First-principles data

vdW-DF run on C7H8N4Te in P21 finished: calculated band gap = 1.59 eV